DFT results

- NaCl-type NaH: PBE+D3(BJ) ε_s 8.6
- MgZn2CdO4 in Pm: PBEsol (remark: doubtful) ε_s 9.2
- wulfenite (MoPbO4) in I41/a: PBEsol ε_s 25.7; vs expt.: static permittivity = 40.6 (tetragonal, along c)
- SnZrSi2O8 in Immm: PBE ε_s 19.4
- Al2InScO6 in R3: PBE ε_s 15.1
- GaYO3 in R3c: PBEsol ε_s 18.2
- Li2CoAlO4 in C2/m: PBEsol (remark: doubtful) ε_s 13.1
- ordered Cd2P3I0.5Cl0.5 in C2: PBE ε_s 16.9
- KNaPdH4 in I-4m2: PBEsol ε_s 9.6
- MgZn2O3 in P3m1: PBEsol (remark: doubtful) ε_s 8.5
- CdMg3O4 in Amm2: PBEsol ε_s 6.7
- TiSc2SiO7 in Cm: PBEsol ε_s 12.2
- YScIn2N4 in Cm: PBE (remark: doubtful) ε_s 51.3
- vacancy-ordered double perovskite Cs2TeBr6 in Fm-3m: PBEsol ε_s 8.3
- ordered LiAl0.25Ga0.75C in P-43m: PBEsol (remark: doubtful) ε_s 14.3
- ordered LiBr0.5Cl0.5 in P4/mmm: r2SCAN ε_s 38.7
- Al3GaAs3Sb in Pm: PBEsol (remark: doubtful) ε_s 13.6
- ordered Mg0.5Hg0.5Se0.25S0.75 in Fmm2: PBEsol (remark: doubtful) ε_s 12.6
- InF3 in R-3c: PBE ε_s 6.1
- CsCl-type CsBr in Pm-3m: PBE ε_s 9.5; vs expt.: static permittivity = 6.38 (CsCl structure, 298 K, at 1.6 kHz)
- ordered SnS1.5Se0.5 in P1: PBEsol ε_s 11.1
- ordered Ge0.25Sn0.75O2 in Immm: PBE (remark: doubtful) ε_s 14.7
- TiZrHfGeO8 in P2: PBEsol ε_s 17.7
- ZnCdMg2SO3 in Pm: PBEsol (remark: doubtful) ε_s 8.7
- Al3Ga2InN6 in P31m: r2SCAN ε_s 9.4
- Sr3LiSbO6 in R-3c: PBEsol ε_s 14.8